We ran r2SCAN+rVV10 on hexagonal tungsten disulfide (0001) on hexagonal SrIn2P2 (0001) and found that its work of separation is 0.48 J/m², its shortest distance across is 2.82 Å and its interface dipole is 0.39 eV.
We ran r2SCAN+rVV10 on barium (110) on C-terminated Ti3AlC (111) and found that its work of separation is 2.02 J/m², its work of adhesion (at most twice the metal's surface energy) is 0.80 J/m², its contact angle is 0 degrees and its spacing is 1.85 Å.
When hexagonal molybdenum diselenide (0001) on rhombohedral MgB9N (0001) is calculated with r2SCAN+rVV10, the work of separation is 0.49 J/m², the shortest distance across is 2.64 Å and the interface dipole is 0.12 eV.
When Fd-3m LaRu2(110) on Fm-3m PbS(110) is calculated with r2SCAN+rVV10 (remark: this method failed a lab check: work of separation), the work of separation is 2.09 J/m².
We ran r2SCAN+rVV10 on I-42d CdGeAs2(100) on I-42d MgGeP2(001) and found that its work of separation is 2.21 J/m², its shortest distance across is 2.32 Å and its interface dipole is -0.36 eV.
When cubic MgAg (110) on monoclinic niobium pentoxide (001) is calculated with r2SCAN+rVV10 (remark: this method failed a lab check: work of separation), the work of separation is 1.04 J/m².
We ran r2SCAN+rVV10 on cubic HfW2 (110) on CsCl-type TiTc (110) and found that its work of separation is 5.10 J/m², its shortest distance across is 2.57 Å and its contact potential is -0.42 eV.
We ran r2SCAN+rVV10 on trigonal magnesium antimonide (0001) on orthorhombic silicon disulfide (010) and found that its work of separation is 0.26 J/m², its shortest distance across is 2.69 Å and its interface dipole is 0.71 eV.
When C2/m Sc2Si2O7(010) on Pnma SnS(100) is calculated with r2SCAN+rVV10, the work of separation is 0.67 J/m², the shortest distance across is 2.33 Å and the interface dipole is -0.48 eV.
When silver (111) on Sn-terminated calcium stannate (010) is calculated with r2SCAN+rVV10 (remark: this method failed a lab check: a work of adhesion's change between two substrates), the work of separation is 1.23 J/m², the work of adhesion (at most twice the metal's surface energy) is 1.23 J/m² and the contact angle is 90 degrees.
When MgCu2-type HfMo2 (100) on orthorhombic copper antimony disulfide (100) is calculated with r2SCAN+rVV10 (remark: this method failed a lab check: work of separation), the work of separation is 3.33 J/m².
We ran r2SCAN+rVV10 on ruthenium aluminide (110) on Ta-terminated ε-TaN-type tantalum nitride (0001) (remark: this method failed its lab check) and found that its work of separation is 5.35 J/m², its work of adhesion (at most twice the metal's surface energy) is 5.35 J/m² and its contact angle is 11 degrees.
When P63/mmc InGaO3(0001) on Pnma Mg2SiO4(100) is calculated with r2SCAN+rVV10, the work of separation is 0.82 J/m², the shortest distance across is 1.92 Å and the interface dipole is -0.27 eV.
When cementite-type Cr3C (010) on indium monoselenide (0001) [P63/mmc] is calculated with r2SCAN+rVV10 (remark: this method failed a lab check: work of separation), the work of separation is 2.18 J/m².
We ran r2SCAN+rVV10 on tetragonal silver gallium sulfide (101) on cubic barium fluoride (110) and found that its work of separation is 0.59 J/m², its shortest distance across is 1.84 Å and its interface dipole is 1.81 eV.
When Fe(110) on KBr(110) (rock salt structure) is calculated with r2SCAN+rVV10 (remark: this method failed a lab check: a work of adhesion's change between two substrates), the work of separation is 0.61 J/m², the work of adhesion (at most twice the metal's surface energy) is 0.61 J/m² and the contact angle is 142 degrees.